DFT results

| crystal | space group | case | method | a-axis lattice constant [Å] | lattice constant c [Å] | average distance from the dopant site to its 6 nearest neighbors [Å] | atomic volume change ΔΩ/Ω0 [%] |
|---|---|---|---|---|---|---|---|
| rhombohedral CrGa₂AlO₆ | #146 | point defect Pt_Cr, 1 in 4 | DFT-r2SCAN | 4.961 | 13.41 | 2.105 | 1.663 |